First-principles data

SOGGA predicts that MnCoZn₂ (P4mm) has a DOS within ~0.4 eV of E_F of 0.741 states/eV per atom, a spin polarisation in the vicinity of the Fermi level of -14.69 % and a highest spin moment of any atom of 2.963 μB.
r2SCAN+rVV10 gives LaO₂ (P-1) a DOS within ~0.4 eV of E_F of 0.738 states/eV per atom.
HSE12 predicts that the Bᵢ⁰ defect in Mo₇Ag (P4/mmm) (32-atom cell) has a DOS within ~0.4 eV of E_F of 0.538 states/eV per atom.
DFT (PBEsol) gives LiMg₃W₂Pd₁₈ (I4mm) a DOS within ~0.4 eV of E_F of 0.734 states/eV per atom and a Mg₂WPd₉–Li₂WPd₉ mixing energy (P4/mmm endmembers as reference) of 2.274 meV atom⁻¹.